compound & symmetry & theory & result \\
\hline
Ti3MoAl2 & P-3m1 & revTPSS & density of electronic states g(E) within roughly 0.2 eV on either side of the Fermi level 0.440 states/eV per atom \\
MnCo2InN & P4/mmm, No. 123 & r2SCAN meta-GGA & calculated band gap Eg 0.00 eV \\